First-principles data

[r²SCAN] RhSi (rhodium silicide) (Pnma, orthorhombic), Ge_{i} diffusion, axes b < a < c: net atomic charge of Ge from Bader analysis, lowest-energy state = 0.27 e, magnetic moment of Ge in the lowest-energy state = 0 μB, ΔV_rel (ground state) = 17.9 Å3, d_min(Ge-Si) in the lowest-energy configuration = 2.39 Å, d_min(Ge-Rh) in the lowest-energy configuration = 2.40 Å